formula; case; method; remark; binding energy Eb of the carbon 1s level with respect to the vacuum level of the surface without adsorbates (calibrated to one measured line) [eV]
SiO₂(101) (α-cristobalite, single SiOH: 4.9 nm⁻²); "C atom (in C3H8AlO2; bonded to 3 H and C; one of 2 alike) of the adsorbed product of the step O-AlMe(OiPr)* + H2O → O-Al(OH)(OiPr)* + CH4 (earlier: AlMe2(OiPr) monomer binds at O-H and loses Me as CH4), coverage 0.61 per nm²"; r2SCAN ΔSCF on r2SCAN+rVV10 geometries; "its lab check passed, but had no case like this; the product may have lower forms"; 290.06